DFT results

TaVNb2W2C6 (No. 38) / MACE-MPA-0 (machine-learned potential) (remark: doubtful: the cell and its end members may not have kept one structure) / formation energy referenced to the I4mm phases of TaNbWC3 and VNbWC3: -3.833 meV/atom
YCo3B2 (No. 191) / LDA / calculated bandgap energy: 0.00 eV; vs lab value: band gap 0 eV (a metal, no gap)
ordered ZnSe0.8Te0.2 (No. 12) / LDA / atomic volume: 18.9 Å³ per atom
GaSbO3 (No. 160) / M06-HF / calculated bandgap energy: 10.97 eV
Na2MgGeTe4 (I-42m) / PBEsol / softest optical mode frequency at q = 0 (negative if unstable): 47.96 cm^-1
Co4Si (No. 87), -0.5% [001] uniaxial strain / MACE-MPA-0 (machine-learned potential) / atomic volume: 10.7 Å³ per atom
ScNi5 (F-43m), -0.8% biaxial strain in the (111) plane / HSE06 (remark: without LO-TO splitting) / highest phonon wavenumber at q = 0 (without LO–TO splitting): 406 cm^-1
Ge2BiSbS5 (No. 8) / PET-MAD-S 1.6 (machine-learned potential) / softest optical mode frequency at q = 0 (negative if unstable): -122.2 cm^-1
Sb2S2Te (R-3m), +0.75% biaxial strain in the (0001) plane / optB86b-vdW / atomic volume: 27.0 Å³ per atom
Y2ZnSi (No. 38) / PET-MAD-S 1.6 (machine-learned potential) / ΔH_f: -0.68 eV/atom
ordered NaIn0.5Al0.5Se2 (No. 82) / PET-OMAD-S (machine-learned potential) / atomic volume: 27.8 Å³ per atom
Zr3Te (No. 221) / HSE06 (remark: doubtful) / average Fermi velocity: 3.908 10⁵ m/s
RbScTe2 (No. 194) / r2SCAN / a: 4.327 Å / c: 16.92 Å / D_calc: 4.669 g/cm³ / average distance from each atom to its closest neighbor: 3.133 Å / shortest center-to-vertex distance in the Sc coordination polyhedron: 2.970 Å / longest Sc bond length in the first coordination shell: 2.970 Å
Li2CdGeSe2Te2 (No. 42) / r2SCAN (remark: without LO-TO splitting) / highest phonon wavenumber at q = 0 (without LO–TO splitting): 362 cm^-1
Ba6Se3TeS2 (No. 12) / HSE06 / a: 14.79 Å / unit-cell edge length b: 6.659 Å / c: 9.369 Å / D_calc: 4.750 g/cm³ / average distance from each atom to its closest neighbor: 3.241 Å / angle between the a and c axes of the conventional cell: 108.4 deg
GeSi2 (No. 156) / HSEsol / calculated direct band gap: 1.897 eV